DFT results

HSE predicts that AlFeCa3Si3O12 (Ia-3) has a computed direct band gap of 4.13 eV. r2SCAN+U gives Fe3NiSr4O12 (Im-3m) a stiffness matrix element C11 of 262 GPa, a stiffness matrix element C12 of 89.7 GPa and a stiffness matrix element C44 of 103 GPa. r²SCAN predicts that NpBiCeN2 (I4mm) has an orbital-resolved DOS at E_F for N 2p (eV⁻¹ per N atom) of 0.050. r²SCAN gives chromium phosphide (CrP) (Pnma) a modulus of rigidity (G) of 92.6 GPa, an E-modulus of 205 GPa, a ν of 0.11, a ρ_calc of 4.95 g cm⁻³, a bulk modulus of 84.9 GPa and a universal anisotropy index A^U of 0.63. Experiment gives it a density of 5.484 g/cm³ (X-ray).